[DFT (r2SCAN)] Sc6MnAs2 in P-62m, (10-10) surface, 12.5 Å film: average nearest-neighbor distance = 2.718 angstrom, extent of the slab's atomic coordinates along the surface normal = 10.90 angstrom, shortest nearest-neighbor distance = 2.596 angstrom
[DFT (r2SCAN)] WMoSi2 in P4mm, (110) surface, 11.2 Å film: average nearest-neighbor distance = 2.556 angstrom, extent of the slab's atomic coordinates along the surface normal = 9.173 angstrom, shortest nearest-neighbor distance = 2.520 angstrom
[DFT (r2SCAN)] Ni2VP3 in Pmc21, (010) surface, 8.6 Å film: average nearest-neighbor distance = 2.275 angstrom, extent of the slab's atomic coordinates along the surface normal = 7.866 angstrom, shortest nearest-neighbor distance = 2.223 angstrom
[DFT (r2SCAN)] tetragonal TiV3(100) surface in P4/nmm, t_film = 4.5 Å: average nearest-neighbor distance = 2.507 angstrom, extent of the slab's atomic coordinates along the surface normal = 2.906 angstrom, shortest nearest-neighbor distance = 2.453 angstrom
[r2SCAN+rVV10] trigonal ZrTi2Te6 in P-31m, freestanding sheet, layer number N = 1: average nearest-neighbor distance = 2.799 angstrom, distance between the outermost atomic planes = 3.454 angstrom, cell parameter a = 6.685 angstrom
[DFT (PBEsol)] ZrNb4Mn5 in P4/mmm, (110) surface, 8.6 Å film: average nearest-neighbor distance = 2.564 angstrom, extent of the slab's atomic coordinates along the surface normal = 6.929 angstrom, shortest nearest-neighbor distance = 2.493 angstrom
[DFT (PBEsol)] Ca2FeMoO6 in P21/c, (010) surface, 8.3 Å film: average nearest-neighbor distance = 1.959 angstrom, extent of the slab's atomic coordinates along the surface normal = 7.382 angstrom, shortest nearest-neighbor distance = 1.798 angstrom
[DFT (r2SCAN)] monoclinic Au3Sn2Bi2(110) surface in C2/m, t_film = 12.1 Å: average nearest-neighbor distance = 2.771 angstrom, extent of the slab's atomic coordinates along the surface normal = 10.72 angstrom, shortest nearest-neighbor distance = 2.730 angstrom